Calculated properties

| Formula | Case | Theory | Remark | Result |
|---|---|---|---|---|
| aluminium nitride | Zn-Ge pair (Zn_Al–Ge_Al), charge -1, spin 1/2, about C1 symmetry, nucleus: Al with 4 N at 1.89 to 1.90 Å, 5.21 Å from the atom with the most spin | HSE06 | this charge is never the stable one | quadrupole coupling eQVzz/h of ²⁷Al 1.94 MHz; field-gradient asymmetry η 0.18; net spin on the atom (in its Voronoi cell) 0.004 electrons; net s spin on the atom (in its PAW sphere) 0.001 electrons; net p spin on the atom (in its PAW sphere) 0.001 electrons |
| sapphire (aluminum(III) oxide) | Cu-N pair (Cu_i–N_O), charge +2, spin 1, about C1 symmetry, nucleus: Al with 5 O at 1.81 to 2.03 Å, 1 N at 1.95 Å and 1 Cu at 2.26 Å, 2.26 Å from the atom with the most spin | r2SCAN on HSE06 geometries | - | quadrupole coupling eQVzz/h of ²⁷Al -7.07 MHz; net spin on the atom (in its Voronoi cell) -0.004 electrons |